1. low-density a-InGaZnO4 (ρ = 5.53 g/cm³), O atom (neighbours Ga at 1.82 Å (which has 4 O), Zn at 2.02 Å (5 O), In at 2.08 Å (5 O); 2.38 Å from the defect) at an O vacancy (charge +2; the missing O was bonded to 1 In and 2 Ga; nearest metals In at 2.3 Å, Ga at 2.5 Å, Zn at 2.9 Å, Ga at 3.1 Å and Ga at 3.5 Å): r²SCAN with a full core hole (remark: such values missed their lab check; a learned potential made the glass) ΔE_onset (O K-edge XAS, relative to the same atom without the defect) 0.08 eV, O K-edge absorption centroid shift relative to the same atom without the defect -0.16 eV